Computed values

Q: What does HISS give for hydrogen interstitial defect in a-In-Zn-O, In/Zn = 1/2 (independent structural model 4 with 156 atoms) (remark: a learned potential made the glass; the activation energy is too high, to judge by measurements)?
A: The effective long-range hopping barrier with the deepest site as energy zero, charge +1 is 1.29 eV.

Task: estimate the DD-PBE0 result for an O vacancy in amorphous Ga2O3 (180-atom sample no. 3) (remark: a learned potential made the glass; not checked against measurements).
Answer: effective long-range hopping barrier with the deepest site as energy zero, charge +2 1.59 eV

Task: estimate the HSE06 (relaxed in HSE06) result for hydrogen interstitial defect in amorphous In-Ga-Zn oxide of metal composition In:Ga:Zn = 1:3:2 (independent structural model 4 with 168 atoms) (remark: a learned potential made the glass; the activation energy is too high, to judge by measurements).
Answer: effective long-range hopping barrier with the deepest site as energy zero, charge +1 1.32 eV

Q: What does r2SCAN meta-GGA give for oxygen vacancy in amorphous indium–gallium–zinc oxide (In:Ga:Zn atomic ratio 2:3:1) (independent structural model 3 with 174 atoms) (remark: a learned potential made the glass; not checked against measurements)?
A: The effective long-range hopping barrier with the deepest site as energy zero, charge +2 is 1.48 eV.

Q: What does r2SCAN meta-GGA give for an O vacancy in amorphous In-Ga-Zn oxide (In:Ga:Zn = 2:1:2) (161-atom sample no. 7) (remark: a learned potential made the glass; not checked against measurements)?
A: The effective long-range hopping barrier with the deepest site as energy zero, charge +2 is 1.32 eV.

Q: What does HSE06 (relaxed in HSE06) give for hydrogen interstitial defect in amorphous In-Ga-Zn oxide of metal composition In:Ga:Zn = 10:1:1 (independent structural model 1 with 177 atoms) (remark: a learned potential made the glass; the activation energy is too high, to judge by measurements)?
A: The effective long-range hopping barrier with the deepest site as energy zero, charge +1 is 1.72 eV.

Task: estimate the DD-PBE0 result for oxygen vacancy in amorphous indium–gallium–zinc oxide (In:Ga:Zn atomic ratio 3:2:1) (independent structural model 3 with 174 atoms) (remark: a learned potential made the glass; not checked against measurements; corrected for the glass's own relaxation).
Answer: effective long-range hopping barrier with the deepest site as energy zero, charge +2 1.22 eV

Task: estimate the DD-PBE0 result for oxygen vacancy in amorphous indium–gallium–zinc oxide (In:Ga:Zn atomic ratio 4:2:3) (independent structural model 5 with 168 atoms) (remark: a learned potential made the glass; not checked against measurements).
Answer: effective long-range hopping barrier with the deepest site as energy zero, charge +2 1.61 eV